According to HSE, Cs3RbAuI2Cl [Pm] (remark: doubtful: it includes the strain energy of another functional's geometry) has an E_mix (ref. Rb4AuI2Cl and Cs4AuI2Cl, both P2/m) of 4.477 meV per atom.